First-principles data

- RhCo2 in P3m1: PBE (remark: doubtful: it includes the strain energy of another functional's geometry) formation energy per atom 0.1 eV/atom
- ordered AlP0.75As0.25 in P-4m2, neutral phosphorus vacancy (V_P) (site 2 of 2), +1.5% biaxial (001) strain, 32-atom supercell, elemental reference states: PBEsol (remark: doubtful: it includes the strain energy of another functional's geometry) defect formation enthalpy ΔH_f 4.2 eV
- GeSi13 in R3m, neutral Si vacancy (site 6 of 13), 42-atom cell, Si-rich: PET-OMat-S (machine-learned potential) defect formation enthalpy ΔH_f 3.6 eV
- ordered Al1.5Ga0.5O3 in Cm: PBEsol E_mix (ref. Ga2O3 and Al2O3, both C2/m) 16.32 meV per atom
- BaTiO3 in C2221, neutral oxygen vacancy (V_O) (site 5 of 5), supercell of 30 atoms: r2SCAN calculated largest gap near E_F 2.285 eV, calculated electronic gap between occupied and empty levels 0.000 eV; vs observed: undoped BaTiO3 (phase not stated): band gap = 3.41 eV (polycrystal, thermal gap extrapolated to 0 K from high-temperature redox enthalpies, high-temperature equilibrium conductivity)
- rock-salt ZnO in Fm-3m, (001) surface, 12.8 Å film: HSE06@PBE ionization energy 6.5 eV; vs observed: ZnO (P63mc): ionisation energy = 7.3 eV (n-type, depends on adsorbed gases)
- Si3C2Ge in I-4m2, (100) surface, 6.5 Å film: PET-OMAD-S (machine-learned potential) surface energy 1.4 J/m^2
- ordered Na0.5Li0.5Ta0.5Nb0.5O3 in R3: PBEsol formation energy per atom -2.7 eV/atom
- GeSi3C3Sn in R3m, neutral hydrogen in an interstitial position (H_i), 32 atoms per supercell, pure elements as reference: PBE (remark: doubtful: it includes the strain energy of another functional's geometry) defect formation enthalpy ΔH_f 0.5 eV
- L12 Ni3Fe in Pm-3m, (111) surface, 6.1 Å film: WC density of states within about 0.2 eV of the Fermi energy 0.954 states/eV per atom, spin polarization near the Fermi level -66.28 %, max. atomic spin moment m_s 2.976 μB
- WB in C2/c, neutral tungsten vacancy (V_W), supercell of 32 atoms: PBE density of states within about 0.4 eV of the Fermi energy 0.334 states/eV per atom
- In2AlP2As in Imm2: PET-OMat-S+D3(BJ) (machine-learned potential) formation energy per atom -0.3 eV/atom
- CsRbLu2Se4 in C2/m, (010) surface, 8.4 Å film: PET-OMat-S (machine-learned potential) surface energy 0.4 J/m^2
- Ga5P3NAs in Cm: PET-MAD-S 1.6 (machine-learned potential) longitudinal wave velocity of the polycrystalline aggregate 5.846 km/s, polycrystalline shear wave velocity 3.434 km/s, Debye temperature from elastic wave velocities 427.7 K
- ordered MoS0.75Te1.25, arsenic dopant on a tellurium site (As_Te) (site 2 of 5) in a sheet, 10% As-doped: PBEsol (remark: doubtful) workfunction 5.0 eV
- K4ZnP2 in R-3m: HSE06 calculated largest gap near E_F 1.689 eV, calculated electronic gap between occupied and empty levels 1.689 eV
- Pb3SSe2 in Immm, (001) surface, 19.6 Å film: PBE electron affinity (EA) 4.2 eV
- KNO3 in R3m, Ba substituting for K, 1 in 7: PBE+D3 total spin magnetic moment of the cell 1 μB, max. atomic spin moment m_s 0.118 μB
- NaCl-type HoBi, (001) surface plane, 6.3 Å thick: PBE+U (remark: doubtful: the cell isn't fully relaxed) magnetic moment per atom 2.0 Bohr magnetons per atom
- ordered Sr0.25Ca0.75Mg2 in P3m1: PBEsol E_mix (ref. SrMg2 and CaMg2, both P63/mmc) 2.181 meV per atom
- Ge2CSi7 in Cm: r2SCAN calculated VBM–CBM gap 0.0 eV
- MgCdZn2O4 in Cm, (010) surface, 5.0 Å film: PBE+D3(BJ) calculated VBM–CBM gap 1.7 eV
- calcite-type FeCO3, neutral carbon vacancy (V_C), supercell of 30 atoms: PBEsol total spin magnetic moment of the cell 27.4 μB
- Li2TaNbO6 in R-3, neutral Ta-on-Nb antisite, 40-atom cell, from the pure elements: PBE (remark: doubtful: it includes the strain energy of another functional's geometry) defect formation enthalpy ΔH_f -0.8 eV